Formula	Symmetry	System	Functional	Formation energy at the VBM for charge state 0 [eV]
InAl₂Sb₃	Cc	antisite Al on the In sublattice, Δμ at the growth limit of lowest defect ΔHf	r2SCAN+rVV10 with HSE06 band edges	0.06